Simulation summary

compound  case  theory  remark  result
loss of one H atom from adsorbed HCOOH to the Mo(110) surface, leaving HCOO* and H*, at a bromine precoverage of 5.3 atoms per nm²  surface cell area 1.12 nm²  harmonic transition-state theory on r2SCAN+rVV10//rev-vdW-DF2  the same calculation in rev-vdW-DF2 missed its lab check on clean surfaces' barriers; the layer rearranges into a higher form than its reference, and a lower one may exist  lg(k_fwd/s⁻¹) at 200 °C 9.1; lg(k_fwd/s⁻¹) at 300 °C 10.0; lg(k_fwd/s⁻¹) at 400 °C 10.6; log10(k_rev/s⁻¹) at 300 °C, per site at unit coverages -0.8
the reaction CF2O* → CF2* + O* on Ru(0001)  -  harmonic transition-state theory on RPBE//rev-vdW-DF2  -  lg(k_fwd/s⁻¹) at 200 °C 5.8; lg(k_fwd/s⁻¹) at 300 °C 7.1; lg(k_fwd/s⁻¹) at 400 °C 8.0; log10(k_rev/s⁻¹) at 300 °C, per site at unit coverages 2.8; log₁₀ of the surface reaction probability per collision from the gas phase at 300 °C -10.3
elementary step MoI2* → MoI* + I* on Si-terminated MoSi2(10-11) (hexagonal phase)  -  harmonic transition-state theory on optB88-vdW//rev-vdW-DF2  the same calculation in rev-vdW-DF2 missed its lab check on barriers; the surface itself rearranges  lg(k_fwd/s⁻¹) at 200 °C 9.6; lg(k_fwd/s⁻¹) at 300 °C 10.0; lg(k_fwd/s⁻¹) at 400 °C 10.4; log10(k_rev/s⁻¹) at 300 °C, per site at unit coverages 8.1
reaction cyclo[C(CHC)CHCHCHCH]* → CHCHCHC(CH)CHC* on Rh(111) precovered with 3.0 I per nm²  surface cell area 1.01 nm²  harmonic transition-state theory on rev-vdW-DF2  this method missed its lab check on clean surfaces' barriers  lg(k_fwd/s⁻¹) at 200 °C -0.4; lg(k_fwd/s⁻¹) at 300 °C 2.0; lg(k_fwd/s⁻¹) at 400 °C 3.6; log10 k_r (s⁻¹) for the reverse reaction at 300 °C 9.5
the reaction Mo((CH3)3CNH)N* + H* → MoN* + (CH3)3CNH2* on Mo/N-terminated β-Mo2N(001)  -  harmonic transition-state theory on r2SCAN+rVV10//rev-vdW-DF2  the same calculation in rev-vdW-DF2 missed its lab check on barriers; the saddle is only one stage's, and another may be higher; DFT didn't follow the whole path  log10 of the forward rate constant in s⁻¹ at 200 °C, per site at unit coverages -9.7; log10 of the forward rate constant in s⁻¹ at 300 °C, per site at unit coverages -5.7; log10 of the forward rate constant in s⁻¹ at 400 °C, per site at unit coverages -2.9; log10(k_rev/s⁻¹) at 300 °C, per site at unit coverages 4.2
reaction Ti(CH3)* + H* → Ti* + CH4* on Si-terminated C54-TiSi2(111)  -  harmonic transition-state theory on r2SCAN+rVV10//rev-vdW-DF2  the same calculation in rev-vdW-DF2 missed its lab check on barriers; the saddle is only one stage's, and another may be higher; DFT didn't follow the whole path  log10 of the forward rate constant in s⁻¹ at 200 °C, per site at unit coverages 7.6; log10 of the forward rate constant in s⁻¹ at 300 °C, per site at unit coverages 8.4; log10 of the forward rate constant in s⁻¹ at 400 °C, per site at unit coverages 9.0; log10(k_rev/s⁻¹) at 300 °C, per site at unit coverages 7.7
dissociation of adsorbed CH3N into adsorbed CH3 and N on the Al/Ir-terminated IrAl(110) surface  -  harmonic transition-state theory on optB88-vdW//rev-vdW-DF2  the same calculation in rev-vdW-DF2 missed its lab check on barriers  lg(k_fwd/s⁻¹) at 200 °C -6.3; lg(k_fwd/s⁻¹) at 300 °C -2.9; lg(k_fwd/s⁻¹) at 400 °C -0.4; log10(k_rev/s⁻¹) at 300 °C, per site at unit coverages 0.1
*IrF6 + *Si → *IrF5 + *SiF on Ir(111)  -  harmonic transition-state theory on optB88-vdW//rev-vdW-DF2  the same calculation in rev-vdW-DF2 missed its lab check on barriers  log10 of the forward rate constant in s⁻¹ at 200 °C, per site at unit coverages 8.9; log10 of the forward rate constant in s⁻¹ at 300 °C, per site at unit coverages 9.6; log10 of the forward rate constant in s⁻¹ at 400 °C, per site at unit coverages 10.1; log10(k_rev/s⁻¹) at 300 °C, per site at unit coverages -13.3
surface reaction cyclo[CH(SiI3)CHCHCHCH]* → cyclo[CH(SiI2)CHCHCHCH]* + I* over the Si-terminated (10-12) plane of TaSi2  -  harmonic transition-state theory on optB88-vdW//rev-vdW-DF2  the same calculation in rev-vdW-DF2 missed its lab check on barriers  lg(k_fwd/s⁻¹) at 200 °C 4.2; lg(k_fwd/s⁻¹) at 300 °C 5.7; lg(k_fwd/s⁻¹) at 400 °C 6.8; log₁₀ of the surface reaction probability per collision from the gas phase at 300 °C -1.8
the reaction SiH3N(C(CH3)(NCH3))(CH3)* → Me-amd* + SiH3* on Ni/Si-terminated NiSi(111)  Me-amd: N,N'-dimethylacetamidinate  harmonic transition-state theory on r2SCAN+rVV10//rev-vdW-DF2  the same calculation in rev-vdW-DF2 missed its lab check on barriers; it probably has a faster way to split  lg(k_fwd/s⁻¹) at 200 °C 5.0; lg(k_fwd/s⁻¹) at 300 °C 6.4; lg(k_fwd/s⁻¹) at 400 °C 7.5; log10(k_rev/s⁻¹) at 300 °C, per site at unit coverages 0.6; log₁₀ of the surface reaction probability per collision from the gas phase at 300 °C 0.0
dissociation of adsorbed SiClN(CH3)2 into adsorbed N(CH3)2 and SiCl on the Si-terminated (112) surface of tetragonal WSi2  -  harmonic transition-state theory on optB88-vdW//rev-vdW-DF2  the same calculation in rev-vdW-DF2 missed its lab check on barriers  lg(k_fwd/s⁻¹) at 200 °C 11.6; lg(k_fwd/s⁻¹) at 300 °C 11.9; lg(k_fwd/s⁻¹) at 400 °C 12.1; log10(k_rev/s⁻¹) at 300 °C, per site at unit coverages 9.7
loss of one H atom from adsorbed CCHCHCHCHO to the Ni(111) surface, leaving CCHCHCHCO* and H*  -  harmonic transition-state theory on optB88-vdW//rev-vdW-DF2  the same calculation in rev-vdW-DF2 missed its lab check on barriers  lg(k_fwd/s⁻¹) at 200 °C 7.2; lg(k_fwd/s⁻¹) at 300 °C 8.3; lg(k_fwd/s⁻¹) at 400 °C 9.1; log10(k_rev/s⁻¹) at 300 °C, per site at unit coverages 5.3